| crystal | symmetry | case | functional | result |
|---|---|---|---|---|
| LaZrPN4 | P21/m | - | r2SCAN+rVV10 | magnetic moment per atom 0.00 μB per atom |
| UAlSi | P6/mmm | - | r2SCAN | mean atomic volume 20.4 Å^3/atom |
| LaB2N3 | P63/mcm | - | r2SCAN | heat of formation -1.46 eV atom⁻¹ |
| KPO2F2 | P21/m | - | PBE | magnetic moment per atom 0.00 μB per atom |
| ScMgIn | P3m1 | without spin polarization | r2SCAN | incompressibility 60 GPa |
| Ca3WO6 | R3 | - | r2SCAN+U | magnetic moment per atom 0.00 μB per atom |
| LaTiTaO6 | Cc | - | r2SCAN | magnetic moment per atom 0.00 μB per atom |
| COS | R3m | - | HSE06 | calculated band gap 5.98 eV |
| Li2NiF5 | C2/m | - | r2SCAN+U | magnetic moment per atom 0.00 μB per atom |
| NaPd2AlO6 | P-31m | - | r2SCAN+rVV10 | shear modulus μ 35 GPa; Young modulus 91 GPa |
| Co2Rh4GaGe | R-3m | - | r2SCAN | maximum atomic magnetic moment μ_max 2.01 μ_B; volume magnetization μ0M 0.57 T; modulus of the electron spin polarization P(EF) 31 %; lowest energy among non-FM spin configurations, referenced to FM 96 meV per magnetic atom |
| Hf3Hg | R3m | - | r2SCAN | mean atomic volume 22.0 Å^3/atom |